Simulation summary

According to HSE, a missing Se atom adjacent to an In-for-Zn substitution (VSe–InZn) in cubic zinc(II) selenide (most stable geometry for each charge state) (remark: the pair may not be bound; not checked against measurements) has a (1+/3+) defect level above the top of the valence band of 0.42 eV, a linear pressure coefficient of ε(+3/+1) − E_VBM of -106 meV/GPa and a shift per unit pressure of the (+3/+1) trap depth measured from the conduction band edge, EC − ET of 178 meV/GPa. According to PBEsol on r²SCAN geometries, an excess V atom in non-crystalline Si3N4 (most stable site in each amorphous cell, cell-averaged) (remark: not checked against measurements; a learned potential made the glass; the guest binds to a flaw of the glass in some cells; charge or spin leaves the guest in some cells; this method may prefer other sites; inside a band) has a (3+/4+) defect level above the top of the valence band of -0.76 eV. At the DD-r²SCAN level, Li on Ga's site next to Zn on Ga's site in wurtzite GaN (P63mc) (net spin 1 μB at charge 0 and 2 μB at charge -1, in a metastable form at charge 0) (remark: may be a broken-symmetry spin state) shows a (1-/0) defect level above the top of the valence band of 0.66 eV and a (1-/0) defect level below the bottom of the conduction band of 3.03 eV. According to DD-RSH-CAM, interstitial B in zinc-blende ZnS (F-43m) (remark: a lower state may be missing; this method missed its lab check) has a (1+/3+) defect level above the top of the valence band of 1.85 eV, a (1+/3+) defect level below the bottom of the conduction band of 2.24 eV, a (0/1+) defect level above the top of the valence band of 2.72 eV, a (0/1+) defect level below the bottom of the conduction band of 1.38 eV, a (1-/0) defect level above the top of the valence band of 3.37 eV and a (1-/0) defect level below the bottom of the conduction band of 0.73 eV. At the r²SCAN with HSE06 band edges level, an Au-for-Mg substitution (AuMg) in rutile magnesium fluoride (remark: spin-orbit coupling matters here, and is left out; less sure for a partly filled d or f shell; an unsure finite-size correction; the carriers may be the host's own; a charge may not be stable; the host's gap may be too narrow; this method missed its lab check) shows a (1+/2+) defect level above the top of the valence band of 0.92 eV and a (1+/2+) defect level below the bottom of the conduction band of 8.55 eV. According to DD-r²SCAN, a Si-for-Ge substitution adjacent to a Ga-for-Ge substitution (SiGe–GaGe) in rutile germania (P4_2/mnm) (most stable geometry for each charge state) (remark: not checked against measurements) has a (0/1+) defect level above the top of the valence band of 0.67 eV, a linear pressure coefficient of ε(+1/0) − E_VBM of -9 meV/GPa and a shift per unit pressure of the (+1/0) trap depth measured from the conduction band edge, EC − ET of 62 meV/GPa. According to HSE, interstitial Pd in InAl3As4 (P-43m) (an ordered alloy) (remark: a lower state may be missing; less sure for a partly filled d or f shell; a charge may not be stable; this method missed its lab check) has a (0/1+) defect level above the top of the valence band of 0.08 eV and a (0/1+) defect level below the bottom of the conduction band of 2.07 eV. At the DD-r²SCAN level, a Ca-for-Al substitution adjacent to a C-for-Al substitution (CaAl–CAl) in alpha-aluminum oxide (R-3c) (most stable geometry for each charge state) (remark: not checked against measurements) shows a (2-/1-) defect level above the top of the valence band of 6.69 eV, a linear pressure coefficient of ε(-1/-2) − E_VBM of 15 meV/GPa and a shift per unit pressure of the (-1/-2) trap depth measured from the conduction band edge, EC − ET of 35 meV/GPa. According to G0W0 from r²SCAN + r²SCAN relaxation energies, an Au interstitial (Au_i) in Y3Al5O12 garnet (remark: a lower state may be missing; spin-orbit coupling matters here, and is left out; less sure for a partly filled d or f shell; a charge may not be stable; an unsure finite-size correction; the carriers may be the host's own; the host's gap may be too narrow; not converged with the cell's size; not checked against measurements) has a (3+/5+) defect level above the top of the valence band of 0.05 eV. According to HSE, In on Ti's site in cubic SrTiO3 (Pm-3m) (remark: the host's gap is unsure; set by a bond between the host's own atoms, which hardly bind the guest; not checked against measurements) has a (1-/1+) defect level above the top of the valence band of 0.52 eV and a (1-/1+) defect level below the bottom of the conduction band of 2.81 eV. At the HSE level, Si on Ga's site next to a vacancy of In in InGaZnO4 (P2/m) (with its cations ordered, on the In site with 6 O neighbours at a mean 2.19 Å, net spin 2 μB at charge 0 and 1 μB at charge -1) (remark: one charge is never the lowest (negative U); the same atoms are lower as another defect) shows a (1-/0) defect level above the top of the valence band of 1.01 eV and a (1-/0) defect level below the bottom of the conduction band of 2.01 eV. At the HISS level, a Mg-for-Si substitution adjacent to a B-for-C substitution (MgSi–BC) in 4H-silicon carbide (on the quasi-cubic site of C and the quasi-cubic site of Si, net spin 1 μB at charge -2 and 0 μB at charge -3) (remark: the pair isn't bound at some charges; this method missed its lab check) shows a (3-/2-) defect level above the top of the valence band of 3.49 eV and a (3-/2-) defect level below the bottom of the conduction band of 0.19 eV. According to DD-r²SCAN, a H interstitial adjacent to a Ti-for-Hf substitution (H_i–Ti_Hf) in monoclinic hafnia (P2_1/c) (net magnetization 0 μB (q = -1), 1 μB (q = -2), metastable geometry for q = -1) (remark: one charge is never the lowest (negative U); the pair isn't bound at some charges) has a (2-/1-) defect level above the top of the valence band of 4.22 eV and a (2-/1-) defect level below the bottom of the conduction band of 2.36 eV. At the DD-r²SCAN level, a missing F atom adjacent to an O-for-F substitution (VF–OF) in fluorite calcium fluoride (most stable geometry for each charge state) (remark: not checked against measurements) shows a (0/1+) defect level above the top of the valence band of 6.35 eV, a linear pressure coefficient of ε(+1/0) − E_VBM of -12 meV/GPa and a shift per unit pressure of the (+1/0) trap depth measured from the conduction band edge, EC − ET of 83 meV/GPa. At the r²SCAN+rVV10 on r²SCAN geometries level, an extra Rh atom in amorphous Ta3N5 (mean over cells' lowest sites) (remark: not checked against measurements; a learned potential made the glass; charge or spin leaves the guest in some cells; a charge between them is left out, as it didn't stay on the guest) shows a (1-/1+) defect level above the top of the valence band of 1.36 eV. At the r²SCAN level, a Ti-for-Si substitution adjacent to a C-for-Si substitution (TiSi–CSi) in beta-silicon nitride (P6_3/m) (net magnetization 1 μB (q = -1), 0 μB (q = -2), metastable geometry for q = -1) (remark: the spin is unsure; this method missed its lab check) shows a (2-/1-) defect level above the top of the valence band of 2.80 eV and a (2-/1-) defect level below the bottom of the conduction band of 2.18 eV. At the DD-RSH-CAM level, a Ti-for-B substitution (TiB) in zinc-blende boron phosphide (remark: less sure for a partly filled d or f shell; a lower state may be missing; a charge may not be stable; this method missed its lab check) shows a (1-/0) defect level above the top of the valence band of 1.94 eV and a (1-/0) defect level below the bottom of the conduction band of 0.01 eV. According to r²SCAN+rVV10 on r²SCAN geometries, an interstitial Ga atom in a-SiO2 with an OH:Si ratio of 1:6 (most stable site in each amorphous cell, cell-averaged) (remark: not checked against measurements; the glass is a bond-switching model) has a (1+/3+) defect level above the top of the valence band of 0.58 eV and a (0/1+) defect level above the top of the valence band of 4.31 eV. According to HSE, Pt on Mg's site in MgZnSe2 (P-4m2) (an ordered alloy) (remark: spin-orbit coupling matters here, and is left out; less sure for a partly filled d or f shell; a charge may not be stable; the host's gap may be too narrow) has a (2-/1-) defect level above the top of the valence band of 2.74 eV and a (2-/1-) defect level below the bottom of the conduction band of 0.20 eV. At the r²SCAN level, a Ga-for-Mg substitution adjacent to a Ga-for-Mg substitution (GaMg–GaMg) in rock-salt magnesia (most stable geometry for each charge state) (remark: the pair may not be bound; not checked against measurements) shows a (2-/0) defect level above the top of the valence band of 5.17 eV, a linear pressure coefficient of ε(0/-2) − E_VBM of 52 meV/GPa and a shift per unit pressure of the (0/-2) trap depth measured from the conduction band edge, EC − ET of 9 meV/GPa. According to dielectric-dependent range-separated hybrid r²SCAN, the N adatom defect in free-standing monolayer GaS (remark: the same atoms are lower as another defect; such values missed their lab check) has a (0/1+) defect level above the top of the valence band of 0.83 eV, a (0/1+) defect level below the bottom of the conduction band of 3.47 eV, a charge-state transition energy E(+1/0) on the absolute vacuum scale of -6.51 eV, a (1-/0) defect level above the top of the valence band of 2.77 eV, a (1-/0) defect level below the bottom of the conduction band of 1.52 eV and a charge-state transition energy E(0/-1) on the absolute vacuum scale of -4.57 eV. According to HSE06 on r²SCAN geometries, an excess Sn atom in non-crystalline Si2N2O (most stable site in each amorphous cell, cell-averaged) (remark: not checked against measurements; a learned potential made the glass; the guest binds to a flaw of the glass in some cells) has a (0/2+) defect level above the top of the valence band of 1.80 eV. According to HISS, S on O's site next to Zr on Si's site in alpha-quartz SiO2 (P3221) (net spin 1 μB at charge +3 and 0 μB at charge +2, in a metastable form at charge +3) (remark: it has rearranged away from the named sites; an unsure charge correction; this method missed its lab check) has a (2+/3+) defect level above the top of the valence band of 0.50 eV and a (2+/3+) defect level below the bottom of the conduction band of 8.47 eV. At the HISS level, a H interstitial adjacent to a W-for-Hf substitution (H_i–W_Hf) in HZO (HfZrO4) (Pc) (net magnetization 2 μB (q = -1), 1 μB (q = -2), metastable geometry for q = -1) (remark: this method missed its lab check) shows a (2-/1-) defect level above the top of the valence band of 5.34 eV and a (2-/1-) defect level below the bottom of the conduction band of 1.15 eV. According to HSE, a Re-for-Nb substitution (ReNb) in trigonal LN (remark: spin-orbit coupling matters here, and is left out; less sure for a partly filled d or f shell; the host's gap is unsure) has a (1+/2+) defect level above the top of the valence band of 3.00 eV and a (1+/2+) defect level below the bottom of the conduction band of 2.13 eV. According to HISS, a vacancy of Ga in zinc-blende GaP (F-43m) (net spin 1 μB at charge -2 and 0 μB at charge -3) (remark: this method missed its lab check) has a (3-/2-) defect level above the top of the valence band of 1.41 eV and a (3-/2-) defect level below the bottom of the conduction band of 1.14 eV. At the G0W0 from r²SCAN + r²SCAN relaxation energies level, a Rh-for-Al substitution (RhAl) in cubic Ga3AlP4 (P-43m) (ordered alloy) (remark: less sure for a partly filled d or f shell; a charge may not be stable; a lower state may be missing; not converged with the cell's size; not checked against measurements) shows a (1+/2+) defect level above the top of the valence band of 0.24 eV. According to HSE, a Rh-for-Ga substitution (RhGa) in zinc-blende gallium antimonide (remark: an unsure finite-size correction; spin-orbit coupling matters here, and is left out; less sure for a partly filled d or f shell; a lower state may be missing) has a (1-/0) defect level above the top of the valence band of 0.50 eV and a (1-/0) defect level below the bottom of the conduction band of 0.38 eV. At the r²SCAN with HSE06 band edges level, interstitial Mn in HfSiO4 (I41/amd) (remark: a lower state may be missing; less sure for a partly filled d or f shell; the host's gap may be too narrow) shows a (1+/2+) defect level above the top of the valence band of 4.15 eV and a (1+/2+) defect level below the bottom of the conduction band of 3.09 eV. At the DD-RSH-CAM level, Rh on Al's site in Ga7AlAs8 (F-43m) (an ordered alloy) (remark: spin-orbit coupling matters here, and is left out; less sure for a partly filled d or f shell; a lower state may be missing; a charge may not be stable) shows a (0/1+) defect level above the top of the valence band of 0.55 eV, a (0/1+) defect level below the bottom of the conduction band of 1.16 eV, a (1-/0) defect level above the top of the valence band of 0.62 eV and a (1-/0) defect level below the bottom of the conduction band of 1.09 eV. At the HSE level, Sn on a lattice site adjacent to S on a lattice site (SnGe–SGe) in α-germanium (most stable geometry for each charge state) shows a (0/1+) defect level above the top of the valence band of 0.51 eV, a linear pressure coefficient of ε(+1/0) − E_VBM of -19 meV/GPa and a shift per unit pressure of the (+1/0) trap depth measured from the conduction band edge, EC − ET of 70 meV/GPa. According to r²SCAN with HSE06 band edges, a Co-for-Sc substitution (CoSc) in cubic scandia (Ia-3) (Wyckoff 8a site, 6-fold coordinated by O, mean neighbour distance 2.12 Å) (remark: less sure for a partly filled d or f shell; the host's gap may be too narrow; this method missed its lab check) has a (1+/2+) defect level above the top of the valence band of 0.62 eV, a (1+/2+) defect level below the bottom of the conduction band of 5.07 eV, a (0/1+) defect level above the top of the valence band of 1.56 eV, a (0/1+) defect level below the bottom of the conduction band of 4.13 eV, a (1-/0) defect level above the top of the valence band of 2.63 eV and a (1-/0) defect level below the bottom of the conduction band of 3.06 eV.